Computed values

At the PBE level, Sr2ZrTiO6 (P4/mmm) shows a computed electronic band gap of 1.90 eV.